We ran PBEsol on rescaled r2SCAN geometries on the Mo-O pair (Mo on Ru's site and interstitial O) in Ru (space group P63/mmc) (96-site supercell, 2.78 Å apart, sharing 3 host neighbours, O beside 4 Ru) (remark: not checked against measurements) and found that its binding energy (positive for attraction) is 0.016 eV.